Computed values

- diamond cubic silicon in #227, (O_i–C_Si) defect complex, charge state 0: r²SCAN (remark: such values missed their lab check; one k-point can split like atoms by about 0.3 eV; the frozen core may make Si's shifts 10 to 20% too large) Si 2p initial-state CLS (binding-energy scale, perfect-crystal reference) of one atom at a distance of 1.1 Å from the defect centre 0.83 eV, ΔEB(Si 2p) relative to the perfect crystal (initial state, mean of 2 atoms 2.4 Å from the defect centre) 0.70 eV, Si 2p initial-state CLS (binding-energy scale, perfect-crystal reference) of one atom at a distance of 2.9 Å from the defect centre 0.32 eV, mean Si 2p BE shift vs. defect-free bulk in the initial-state approximation (2 atoms 3.2 Å from the defect centre, lower-valued of 2 groups at this distance) -0.09 eV, initial-state Si 2p core-level shift (CLS, binding-energy scale) from pristine bulk for one atom in the shell 3.2 Å from the defect center, higher in value of the shell's 2 site classes 0.51 eV, ΔEB(Si 2p) relative to the perfect crystal (initial state, mean of 2 atoms 3.4 Å from the defect centre) 0.11 eV